[RPBE on rescaled r2SCAN geometries] RhSi (Pnma), free-standing 1.91 nm thick (001) film, 24 atomic layers, both faces Si-terminated and cut 0.93 Å above the next Rh layer (remark: not checked against measurements): excess energy over the bulk crystal (0 K) = 0.169 eV/atom, excess energy per nominal surface area (0 K) = 1.86 J/m²